crystal  space group  system  method  remark  surface energy per unit area [J/m2]
Ba-Rh-Zn compound BaRh2Zn  #166  (11-20) slab, film thickness 4.4 Å  PBEsol  -  1.21
scandium selenide (ScSe2)  #12  (001) slab, film thickness 5.2 Å  LDA  doubtful: it includes the strain energy of another functional's geometry  0.36